First-principles data

Crystal	Method	Remark	Activation energy relative to the separately adsorbed reactants [eV]
the reaction MoO2Br2* + AlH2* → AlH2Br* + MoO2Br* on Mo(110)	RPBE//rev-vdW-DF2	only an estimate, as no saddle converged	0.82
CH₃CHC(O)CHCCHC* + O* → CH₂CHC(O)CHCCHC* + OH* on Ru(0001)	r2SCAN+rVV10//rev-vdW-DF2	the same calculation in rev-vdW-DF2 missed its lab check	1.43